{"formula": "SrBe2PAs", "sg": "I4mm", "case": "(100) surface, 5.6 Å film", "xc": "HSE06", "remark": "doubtful: the cells may differ in a second way, such as a distortion that only some of them made, so their differences needn't come from the stated change", "electron affinity [eV]": 3.80}
{"formula": "hexagonal La2O3", "sg": "P-3m1", "xc": "RS-DDH", "calculated band gap [eV]": 5.83, "measured": "band gap = 5.4 eV"}
{"formula": "B20 NiSi", "sg": "P213", "case": "Be_Si, 25% Be", "xc": "r2SCAN", "lattice constant a [Å]": 4.381, "mean distance from the doped site to its 7 nearest neighbours [Å]": 2.349, "change in volume per atom [%]": -5.556}
{"formula": "Ta5Mo4", "sg": "I4/mmm", "case": "(1 0 0)-oriented surface, 9.6 Å film", "xc": "EAM (force field)", "surface energy [J/m2]": 2.39}
{"formula": "Na5HF4", "sg": "C2/m", "xc": "r2SCAN", "calculated band gap [eV]": 5.07}
{"formula": "Ta3NbRu4", "sg": "P4/mmm", "xc": "MACE-MPA-0 (machine-learned potential)", "elastic constant C44 [GPa]": 43.91, "Poisson's ratio (Hill average)": 0.357}
{"formula": "Hf2Ni2Zn3", "sg": "C2/m", "case": "(1 0 0)-oriented surface, 12.3 Å film", "xc": "PBEsol", "density of states within about 0.2 eV of the Fermi level [states/eV per atom]": 0.680}
{"formula": "CaScCuSe3", "sg": "P21/m", "case": "(0 1 0)-oriented surface, 7.7 Å film", "xc": "HSE06", "ionization potential [eV]": 5.67}
{"formula": "ordered InP0.25As0.5Sb0.25", "sg": "P-42m", "case": "neutral V_P, 32-atom cell", "xc": "r2SCAN", "mean outward shift of the defect site's first shell of neighbours [Å]": -0.268, "largest shift of a host atom [Å]": 0.538}
{"formula": "Pd2Cu2Sn", "sg": "C2/m", "xc": "PBEsol", "density of states within about 0.4 eV of the Fermi level [states/eV per atom]": 0.396}
{"formula": "KZnB3O6", "sg": "P-1", "case": "neutral O vacancy (site 6 of 6), 44-atom cell, from the pure elements", "xc": "LDA", "remark": "doubtful: it includes the strain energy of another functional's geometry", "formation energy [eV]": 6.47}
{"formula": "Sc7TiMo2Al6", "sg": "C2", "xc": "PBEsol", "energy of mixing from Sc4MoAl3 and Ti4MoAl3 in the I4/mmm structure [meV/atom]": -7.569}
{"formula": "PdNi2Sn", "sg": "P4/mmm", "case": "Cd substituting for Pd, 1 in 8", "xc": "PBEsol", "substitution energy [eV]": 1.00}
{"formula": "SnZnO2", "sg": "P-1", "case": "(001) surface, 4.4 Å film", "xc": "HLE16", "electron affinity [eV]": 3.24}
{"formula": "RhCo3", "sg": "P63/mmc", "case": "(0001) surface, 6.1 Å film", "xc": "PBEsol", "work function [eV]": 5.12}
{"formula": "CoNiCu3Al5", "sg": "P4mm", "case": "Zn_Al (site 5 of 5), 1 in 20", "xc": "r2SCAN+rVV10", "remark": "doubtful: it includes the strain energy of another functional's geometry", "substitution energy [eV]": 0.42}
{"formula": "LiBa4Bi3O12", "sg": "Im-3m", "xc": "WC", "remark": "doubtful: it includes the strain energy of another functional's geometry", "formation energy [eV/atom]": -1.86}
{"formula": "Mn3B4", "sg": "Immm", "case": "(1 0 0)-oriented surface, 4.4 Å film", "xc": "r2SCAN", "remark": "doubtful", "surface energy [J/m2]": 2.98}
{"formula": "Zr2Ta3Si4", "sg": "P21/c", "case": "(0 1 0)-oriented surface, 6.8 Å film", "xc": "PBEsol", "work function [eV]": 3.71}
{"formula": "BeZn2Te2Se", "sg": "Cm", "xc": "PBEsol", "electron effective mass [m_e]": 0.14}
{"formula": "Ti3InAl2", "sg": "P4/mmm", "case": "(1 1 0)-oriented surface, 8.1 Å film", "xc": "LDA", "density of states within about 0.2 eV of the Fermi level [states/eV per atom]": 1.183}
{"formula": "Hg2Zn3CdS2Se4", "sg": "P1", "xc": "HSE06", "volume [Å³/atom]": 24.9}
{"formula": "ScTl5S4", "sg": "C2/m", "case": "sheet, 1 layer", "xc": "rVV10", "remark": "doubtful: the gap is so narrow that the bands may be inverted", "electron effective mass [m_e]": 0.27}
{"formula": "Pt8Te", "sg": "I4/mmm", "case": "neutral V_Pt (next to 11 Pt and 1 Te), 27-atom cell, Pt-rich", "xc": "LDA", "remark": "doubtful: it includes the strain energy of another functional's geometry", "formation energy [eV]": 1.08}